Q: What does r²SCAN give for Al7 Cu1 [P4/mmm] (lattice fixed to that of AgAl7)?
A: The ρ_ab (phonon-limited, 300 K) is 4.931 uOhm cm, the c-axis resistivity due to electron-phonon scattering at room temperature is 5.814 uOhm cm, the total EPC strength λ is 0.517 and the electronic MFP λ_e (T = 300 K) is 12.79 nm.

Q: What does HSE give for Ga3Al2P3Sb2 [Imm2] (-3% biaxial strain in the (001) plane)?
A: The theoretical lowest direct band-gap energy E_dir is 0.935 eV.